Computed values

| Formula | Symmetry | System | Method | Surface energy γ [J/m^2] |
|---|---|---|---|---|
| LiCa2InGe2 | Pnma, No. 62 | (101) slab, Li termination above LiGe | r2SCAN | 1.0 |
| Ni2Ge(BO3)2 | R-3, No. 148 | (0001) slab, half a plane of Ge termination above BO3 | r²SCAN+U+rVV10 | 0.1 |
| CuP10 | P-1, No. 2 | (011) slab, P termination above 3 P | r²SCAN+rVV10 | 0.2 |
| Ba4O3 | R-3m | (0001) surface, ending in Ba over O | r²SCAN+rVV10 | 0.6 |
| SrMg4Ge2 | P42/mnm, No. 136 | (211) slab, Mg termination above MgGe | r2SCAN | 0.8 |
| La2C2Cl | C2/c, No. 15 | (101) slab, La termination above C2Cl | r2SCAN | 0.8 |
| C15H15Cl5Cu5N3S3 | Cm, No. 8 | (010) slab, H termination above H, CN, C2H2 and Cl | r²SCAN+rVV10 | 0.3 |
| Sr2Ir5B4 | Fmmm, No. 69 | (010) slab, half a plane of Sr2Ir termination above 2 B | r2SCAN | 1.6 |
| dimolybdenum nitride | P63/mmc, No. 194 | (10-10) slab, Mo2N termination above Mo2N | r2SCAN | 2.9 |
| Hf2GaN | R-3m, No. 166 | (10-11) slab, half a plane of N termination above Hf | r2SCAN | 1.8 |
| CrSnO4 | P21/c, No. 14 | (001) slab, O termination above O and CrSn | r2SCAN | 1.4 |
| dipotassium tetrafluoroberyllate | Pnma, No. 62 | (100) slab, K (out of KF) termination above F (out of KF), K, 3 F, Be, Be, 3 F, K, KF, KF and K | r2SCAN | 0.4 |
| alpha-RuP4 | P21/c | (111) surface, ending in P over 2 P, P and 2 Ru | r2SCAN | 1.2 |
| Sr2Sn | Pnma, No. 62 | (101) slab, Sr termination above Sn | r2SCAN | 0.8 |
| L12 Cu3Au | Pm-3m, No. 221 | (110) slab, half a plane of Cu termination above CuAu | r2SCAN | 1.5 |
| Na3InCl6 | P-31c, No. 163 | (0001) slab, Na termination above 3 Cl | r²SCAN+rVV10 | 0.2 |